Computed values

polar orthorhombic (Pca21) HfO2 with Ca on 3.12% of the cation sites and W on 3.12% of the cation sites, stress-free, one quasi-random Hf30CaWO64 cell, single domain, axis 1 the long one and 3 along the polarization as counted from fluorite by PBEsol (remark: not checked against measurements) => stiffness tensor element c44 87 GPa, stiffness tensor element c55 87 GPa, stiffness tensor element c66 127 GPa
an O vacancy with added N near the interface of Al2O3 on In0.5Ga0.5As(110), 0.3 Å into the amorphous Al2O3 from interface 1, the upper (110) face of In0.5Ga0.5As against Al2O3 by HSE06 (remark: one site in one model) => net magnetic moment (spin only) in charge state -1 0.00 Bohr magnetons, shortest bond distance from the N atom, to a neighbouring Al, charge state -1 1.763 angstrom, IAO charge of the N atom, charge state -1 -1.08 e
H_Mo in MoSi2(10-11) (hexagonal, Si termination, site depth 2.4 Å), H sits at the side of the vacancy, whose formation is included by rev-vdW-DF2 => H height above the topmost atoms of the clean surface -1.55 angstrom, off-site displacement of H 1.52 angstrom, closest hydrogen–molybdenum contact distance 1.74 angstrom, closest hydrogen–silicon contact distance 1.96 angstrom, AIM atomic charge q_H -0.33 e, max. host atom displacement 0.29 angstrom
gaseous Mn2(C7H12N3)2(C5H5)2 in the saturated vapor over solid Mn2(C7H12N3)2(C5H5)2 (C7H12N3 has SMILES C1CN=C2[N-]CCCN2C1), molecular crystal, space group P-1, 1 formula unit per primitive cell by PBE0-D4//rev-vdW-DF2 (remark: the same calculation in rev-vdW-DF2 missed its lab check on differences between like compounds; melting and decomposition are ignored; this method overstates metal-organics' vapor pressures, on average over tenfold; the crystal's bond lengths may be wrong, to judge by measurements; a very soft mode may overstate the entropy and pressure) => mole fraction x at the 1 Torr vapor-pressure temperature 0.93